DFT results

| crystal | symmetry | experiment | theory | result |
|---|---|---|---|---|
| La2ScInN | P4/mmm | - | r2SCAN | density 6.181 g/cm³; average distance from each atom to its closest neighbor 2.624 angstrom; average bond length from Sc to its 2 closest atoms 2.241 angstrom; average bond length from La to its 2 closest atoms 2.601 angstrom |
| CuLa2CaSr | P4/mmm, tetragonal | - | r2SCAN | density 3.997 g/cm³; average distance from each atom to its closest neighbor 3.130 angstrom; lattice parameter a 5.760 angstrom; length of lattice vector c 5.874 angstrom; average nearest-neighbor distance at the 6-coordinate Cu site 2.899 angstrom |
| HfSnS4 | R3m, rhombohedral | - | r2SCAN+D3(BJ) | density 5.266 g/cm³; average distance from each atom to its closest neighbor 2.583 angstrom; lattice parameter a 3.547 angstrom; length of lattice vector c 36.94 angstrom; average nearest-neighbor distance at the 6-coordinate Hf site 2.567 angstrom |
| SbInO3 | Pnma, orthorhombic | - | r2SCAN | density 7.017 g/cm³; average distance from each atom to its closest neighbor 2.055 angstrom; lattice parameter a 6.158 angstrom; unit-cell edge length b 8.007 angstrom; length of lattice vector c 5.464 angstrom; average bond length from Sb to its 3 closest atoms 2.032 angstrom |
| PbCaLi2Br6 | R3, rhombohedral | - | HSE06 | density 4.203 g/cm³; average distance from each atom to its closest neighbor 2.744 angstrom; lattice parameter a 7.210 angstrom; length of lattice vector c 19.50 angstrom; average nearest-neighbor distance at the 6-coordinate Li site 2.808 angstrom |
| ordered Cd0.5Hg0.25Zn0.25Te | Pm, monoclinic | - | r2SCAN | density 6.194 g/cm³; average distance from each atom to its closest neighbor 2.747 angstrom; lattice parameter a 7.902 angstrom; unit-cell edge length b 4.555 angstrom; length of lattice vector c 7.910 angstrom; β (conventional cell) 109.5 degrees |
| In2B4As3Sb3 | P3m1, trigonal | - | r2SCAN | density 5.812 g/cm³; average distance from each atom to its closest neighbor 2.274 angstrom; lattice parameter a 3.837 angstrom; length of lattice vector c 19.34 angstrom; average nearest-neighbor distance at the 4-coordinate In site 2.567 angstrom |
| SnCaRb2O4 | P2/m, monoclinic | - | r2SCAN | density 5.120 g/cm³; average distance from each atom to its closest neighbor 2.324 angstrom; lattice parameter a 5.899 angstrom; unit-cell edge length b 3.369 angstrom; length of lattice vector c 6.723 angstrom; β (conventional cell) 107.1 degrees |
| TaNa3Se4 | I-42m, tetragonal | - | r2SCAN | density 3.660 g/cm³; average distance from each atom to its closest neighbor 2.584 angstrom; lattice parameter a 6.458 angstrom; average nearest-neighbor distance at the 4-coordinate Ta site 2.399 angstrom |
| Ni2HfP2 | I4/mmm, tetragonal | - | r2SCAN | density 9.360 g/cm³; average distance from each atom to its closest neighbor 2.337 angstrom; lattice parameter a 3.673 angstrom; length of lattice vector c 9.408 angstrom; average nearest-neighbor distance at the 16-coordinate Hf site 2.904 angstrom |
| ScYSbAsO8 | I-4m2, tetragonal | - | HSE06 | density 4.878 g/cm³; average distance from each atom to its closest neighbor 1.842 angstrom; lattice parameter a 6.945 angstrom; length of lattice vector c 6.472 angstrom; average bond length from As to its 4 closest atoms 1.680 angstrom; average bond length from Sb to its 4 closest atoms 1.862 angstrom |
| TiPdCu | I4mm | - | r2SCAN | density 8.489 g/cm³; average distance from each atom to its closest neighbor 2.653 angstrom; lattice parameter a 3.238 angstrom; length of lattice vector c 8.127 angstrom; average nearest-neighbor distance at the 10-coordinate Ti site 2.667 angstrom |
| 2H-tantalum ditelluride | - | TaTe2 (C2/m): density 9.4 g/cm³ | r2SCAN+rVV10 | density 8.910 g/cm³; average distance from each atom to its closest neighbor 2.794 angstrom; lattice parameter a 3.690 angstrom; average nearest-neighbor distance at the 6-coordinate Ta site 2.794 angstrom |
| ordered Mg0.5Cd1.5GeO4 | R-3m, rhombohedral | - | r2SCAN | density 6.310 g/cm³; average distance from each atom to its closest neighbor 1.913 angstrom; lattice parameter a 6.097 angstrom; length of lattice vector c 15.57 angstrom; average nearest-neighbor distance at the 4-coordinate Ge site 1.784 angstrom |
| SbSeH | P-1 | - | rVV10 | density 4.814 g/cm³; average distance from each atom to its closest neighbor 2.124 angstrom; lattice parameter a 3.814 angstrom; unit-cell edge length b 5.501 angstrom; length of lattice vector c 7.024 angstrom; average distance from the Sb site to its first coordination shell 2.919 angstrom |
| CdGeBi2 | I-42d, tetragonal | - | r2SCAN | density 7.185 g/cm³; average distance from each atom to its closest neighbor 2.797 angstrom; lattice parameter a 6.623 angstrom; length of lattice vector c 12.71 angstrom; average nearest-neighbor distance at the 4-coordinate Bi site 2.831 angstrom |
| AgBaO2 | P4/mmm, tetragonal | - | r2SCAN | density 6.872 g/cm³; average distance from each atom to its closest neighbor 2.306 angstrom; lattice parameter a 4.273 angstrom; length of lattice vector c 3.668 angstrom; average bond length from Ag to its 2 closest atoms 2.137 angstrom |
| ordered Sr0.5Ca0.5RuSi0.75Ge0.25 | I4mm, tetragonal | - | r2SCAN | density 5.244 g/cm³; average distance from each atom to its closest neighbor 2.631 angstrom; lattice parameter a 6.072 angstrom; length of lattice vector c 14.03 angstrom; average bond length from Ge to its 4 closest atoms 2.501 angstrom; average bond length from Si to its 4 closest atoms 2.393 angstrom |
| Cd3PbSn2Se4Te2 | C2 | - | r2SCAN | density 6.866 g/cm³; average distance from each atom to its closest neighbor 2.881 angstrom; lattice parameter a 7.461 angstrom; unit-cell edge length b 12.63 angstrom; length of lattice vector c 7.444 angstrom; β (conventional cell) 111.1 degrees |
| TaMgF6 | Fm-3m, cubic | - | r2SCAN | density 4.295 g/cm³; average distance from each atom to its closest neighbor 1.974 angstrom; lattice parameter a 7.903 angstrom; average nearest-neighbor distance at the 6-coordinate Mg site 1.973 angstrom |
| BiLi3Se4 | Cmmm, orthorhombic | - | PBEsol | density 5.562 g/cm³; average distance from each atom to its closest neighbor 2.744 angstrom; lattice parameter a 6.321 angstrom; unit-cell edge length b 11.13 angstrom; length of lattice vector c 4.630 angstrom; average distance from the Li site to its first coordination shell 2.757 angstrom |
| ordered TaZr0.5Ti0.5N2 | P3m1, trigonal | - | r2SCAN | density 10.85 g/cm³; average distance from each atom to its closest neighbor 2.174 angstrom; lattice parameter a 3.002 angstrom; length of lattice vector c 10.93 angstrom; average nearest-neighbor distance at the 6-coordinate Ta site 2.202 angstrom |
| In2ZnO2Se2 | C2, monoclinic | - | HSE06 | density 5.287 g/cm³; average distance from each atom to its closest neighbor 2.175 angstrom; lattice parameter a 7.241 angstrom; unit-cell edge length b 10.41 angstrom; length of lattice vector c 5.410 angstrom; β (conventional cell) 131.7 degrees |
| Pb4Se2STe | Cm | - | HSE06 | density 7.955 g/cm³; average distance from each atom to its closest neighbor 3.028 angstrom; lattice parameter a 14.57 angstrom; unit-cell edge length b 4.387 angstrom; length of lattice vector c 7.603 angstrom; β (conventional cell) 99.86 degrees |